| Compound | System | Method | Remark | Result |
|---|---|---|---|---|
| amorphous Ga2O3 | O atom (neighbours Ga at 1.84 Å (which has 4 O), Ga at 1.90 Å (5 O), Ga at 1.91 Å (5 O); 3.94 Å from the defect) at an O vacancy holding two H (charge 0; as two H on metals; the missing O was bonded to 3 Ga; nearest metals Ga at 1.7 Å, Ga at 1.9 Å, Ga at 2.1 Å, Ga at 2.9 Å and Ga at 3.2 Å) | LAK on r2SCAN geometries | such values missed their lab check; a learned potential made the glass | ¹⁷O quadrupolar coupling constant C_Q 5.52 MHz; quadrupolar asymmetry 0.79 |
| amorphous In-Zn oxide (In:Zn = 1:1) | O atom (bonded to 1 In and 3 Zn at 1.95 to 2.13 Å), defect-free, quenched sample 4 | LAK on r2SCAN geometries | such values missed their lab check; a learned potential made the glass; the sign means little, as η is near 1 | ¹⁷O quadrupolar coupling constant C_Q -2.56 MHz |
| low-density a-InGaZnO4 (ρ = 5.53 g/cm³) | O atom (bonded to 1 In and 2 Ga; 2.97 Å from the defect) at an O vacancy (charge +2; the missing O was bonded to 1 In and 2 Ga; nearest metals In at 2.3 Å, Ga at 2.5 Å, Zn at 2.9 Å, Ga at 3.1 Å and Ga at 3.5 Å) | r2SCAN | such values missed their lab check; a learned potential made the glass | ¹⁷O quadrupolar coupling constant C_Q 3.71 MHz; quadrupolar asymmetry 0.61 |
| amorphous In-Ga-Zn-O (In:Ga:Zn = 1:1:4) | O atom (bonded to 1 In, 1 Ga and 1 Zn; 3.09 Å from the defect) at an O vacancy (charge 0; the missing O was bonded to 1 In, 1 Ga and 1 Zn; nearest metals In at 1.1 Å, Zn at 1.8 Å, Ga at 2.9 Å, Zn at 3.1 Å and Zn at 3.3 Å) | r2SCAN | such values missed their lab check; a learned potential made the glass | ¹⁷O quadrupolar coupling constant C_Q 4.34 MHz; quadrupolar asymmetry 0.55 |
| amorphous In-Ga-Zn-O (In:Ga:Zn = 5:1:6) | O atom (bonded to 1 In, 1 Ga and 1 Zn at 1.79 to 2.11 Å), defect-free, quenched sample 2 | HSE06 on r2SCAN geometries | such values missed their lab check; a learned potential made the glass | ¹⁷O quadrupolar coupling constant C_Q 3.34 MHz |
| amorphous In-Ga-Zn-O (In:Ga:Zn = 2:1:3) | O atom (bonded to 1 In and 3 Zn at 1.87 to 2.31 Å), defect-free, quenched sample 1 | r2SCAN with semicore states | such values missed their lab check; a learned potential made the glass | ¹⁷O quadrupolar coupling constant C_Q 2.27 MHz |
| amorphous In-Ga-Zn-O (In:Ga:Zn = 3:1:2) | O atom (bonded to 3 In and 1 Ga at 1.93 to 2.58 Å), defect-free, quenched sample 6 | HSE06 on r2SCAN geometries | such values missed their lab check; a learned potential made the glass; the sign means little, as η is near 1 | ¹⁷O quadrupolar coupling constant C_Q -2.76 MHz |
| amorphous In-Ga-Zn-O (In:Ga:Zn = 2:1:1) | O atom (bonded to 2 In and 1 Ga; 3.91 Å from the defect) at interstitial H (charge -1; as a hydroxyl; nearest metals In at 2.6 Å, In at 2.6 Å, Ga at 2.6 Å, In at 3.0 Å and In at 3.1 Å) | HSE06 on r2SCAN geometries | such values missed their lab check; a learned potential made the glass; it may ionize in a larger cell; metals trap two of the electrons, and in HSE06 such forms are almost never as stable as charge +1; includes a lasting rearrangement of the glass | ¹⁷O quadrupolar coupling constant C_Q 5.08 MHz |
| amorphous In-Ga-Zn oxide (In:Ga:Zn = 10:1:1) | O atom (bonded to 3 In and 1 Zn at 1.92 to 2.20 Å), defect-free, quenched sample 4 | r2SCAN | such values missed their lab check; a learned potential made the glass | ¹⁷O quadrupolar coupling constant C_Q -2.23 MHz; quadrupolar asymmetry 0.73 |
| amorphous Ga-Zn oxide (Ga:Zn = 5:1) | O atom (bonded to 3 Ga and 1 Zn at 1.96 to 2.15 Å), defect-free, quenched sample 1 | HSE06 on r2SCAN geometries | such values missed their lab check; a learned potential made the glass | ¹⁷O quadrupolar coupling constant C_Q 2.49 MHz |
| amorphous In-Ga-Zn-O (In:Ga:Zn = 1:1:2) | O atom (bonded to 2 In and 2 Zn; 3.05 Å from the defect) at an O vacancy holding two H (charge +2; as one H on metal and a hydroxyl; the missing O was bonded to 2 In and 2 Zn; nearest metals Zn at 1.8 Å, In at 2.1 Å, In at 2.4 Å, Zn at 3.0 Å and Ga at 3.4 Å) | HSE06 on r2SCAN geometries | such values missed their lab check; a learned potential made the glass | ¹⁷O quadrupolar coupling constant C_Q -2.50 MHz |
| amorphous GaZnO_x (Ga/Zn = 1/2) | O atom (bonded to 4 Zn; 3.61 Å from the defect) at interstitial H (charge -1; as a hydroxyl; nearest metals Zn at 2.5 Å, Zn at 2.7 Å, Zn at 2.8 Å, Ga at 2.9 Å and Ga at 3.0 Å) | r2SCAN | such values missed their lab check; a learned potential made the glass; it may ionize in a larger cell; metals trap two of the electrons, and in HSE06 such forms are almost never as stable as charge +1 | ¹⁷O quadrupolar coupling constant C_Q 1.66 MHz; quadrupolar asymmetry 0.83 |
| amorphous GaZnO_x (Ga/Zn = 1/5) | O atom (bonded to 4 Zn at 1.93 to 2.08 Å), defect-free, quenched sample 2 | HSE06 on r2SCAN geometries | such values missed their lab check; a learned potential made the glass | ¹⁷O quadrupolar coupling constant C_Q -2.10 MHz |
| amorphous In-Ga-Zn oxide (In:Ga:Zn = 2:1:2) | O atom (bonded to 1 In, 1 Ga and 1 Zn at 1.83 to 2.13 Å), defect-free, quenched sample 2 | LAK on r2SCAN geometries | such values missed their lab check; a learned potential made the glass | ¹⁷O quadrupolar coupling constant C_Q 4.53 MHz |
| amorphous In-Ga-Zn oxide (In:Ga:Zn = 2:3:1) | O atom (bonded to 1 In and 2 Ga at 1.84 to 2.16 Å), defect-free, quenched sample 2 | LAK on r2SCAN geometries | such values missed their lab check; a learned potential made the glass | ¹⁷O quadrupolar coupling constant C_Q 5.95 MHz |
| amorphous In-Ga-Zn-O (In:Ga:Zn = 4:2:3) | O atom (bonded to 1 In, 1 Ga and 2 Zn; 2.96 Å from the defect) at an O vacancy holding one H (charge +1; as H on metal; the missing O was bonded to 3 In; nearest metals In at 2.1 Å, In at 2.2 Å, In at 2.4 Å, In at 3.1 Å and In at 3.2 Å) | HSE06 on r2SCAN geometries | such values missed their lab check; a learned potential made the glass | ¹⁷O quadrupolar coupling constant C_Q -2.62 MHz |